crystal, space group, system, method, remark, result
BaInO3, "Pm-3m, No. 221", "Hg-on-In substitution, 1 in every 7 substituted", r2SCAN+SOC, -, "near-Fermi-level density of states (DOS, window half-width ≈ 0.4 eV) 0.742 states/eV per atom"
ZrSnS4, "Pmn2_1, No. 31", "ultrathin sheet, thickness 1 layer", HLE17, -, hole conductivity effective mass (directional harmonic mean) 0.421 m₀
HfGe2SiO8, "C2/m, No. 12", "neutral missing Ge atom, 24-atom supercell, elemental reference states", r2SCAN, -, ΔEf 11.0 eV
Pd5Au4Bi(110) slab, "P4/mmm, No. 123", d_slab = 7.1 Å, r2SCAN, "doubtful: the cells may differ in a second way, such as a distortion that only some of them made, so their differences needn't come from the stated change", surface energy γ 1.0 J m-2
Au4InSnSb2, "I4/mmm, No. 139", -, HSE06, -, "near-Fermi-level density of states (DOS, window half-width ≈ 0.4 eV) 0.410 states/eV per atom"
Ru4Pt, "P6_3/mmc, No. 194", "Pd-on-Pt substitution, 25% Pd-doped", r2SCAN, -, "a-axis length 2.714 Å; c 21.69 Å; doped-site bond distance d_avg, averaged over the 12 nearest neighbours 2.736 Å; ΔV/V (per-atom volumes) -0.165 %"
Mg3Si2, "P4/mbm, No. 127", "Ge-on-Si substitution, 1 in every 16 substituted", AM05, -, "near-Fermi-level density of states (DOS, window half-width ≈ 0.4 eV) 0.292 states/eV per atom"
Sc2PdAg, "Fm-3m, No. 225", -, AM05, -, calculated VBM–CBM gap 0.0 eV
Zr5SnGe2, "Fmmm, No. 69", "Al-on-Ge substitution, 1 in every 8 substituted", PBEsol, -, "near-Fermi-level density of states (DOS, window half-width ≈ 0.4 eV) 0.952 states/eV per atom"
Sn2STe, Pmc21, "(010) surface, 9.2 Å film", r2SCAN, -, ionization energy 5.1 eV
VW2TaS8, "P3m1, No. 156", "neutral missing W atom (site 1 of 2), 36 atoms/cell", r2SCAN+D3(BJ), -, "near-Fermi-level density of states (DOS, window half-width ≈ 0.4 eV) 0.245 states/eV per atom; spin polarisation in the vicinity of the Fermi level -17.61 %; maximum atom-resolved spin moment 0.988 Bohr magnetons"
Cs3NaAu2As2, Pm, -, AM05, -, calculated VBM–CBM gap 0.8 eV
MnFe2Ni3, "C2/m, No. 12", -, r2SCAN, -, a-axis length 8.252 Å; unit cell dimension b 2.582 Å; c 7.169 Å; ρ 8.140 g/cm³; mean NN distance 2.500 Å; angle β between the conventional lattice vectors a and c 113.7 degrees
In3GaAs4, "P3m1, No. 156", -, PBEsol, -, average volume per atom 27 Å³ per atom
BaGeP2(110) slab, "I-42d, No. 122", d_slab = 10.2 Å, r2SCAN+SOC, -, E_vac − E_CBM 2.9 eV
cubic CdO2, "Pa-3, No. 205", -, DSH, -, calculated largest energy gap near the Fermi level 4.158 eV; calculated energy separation between the highest filled and lowest empty states 4.158 eV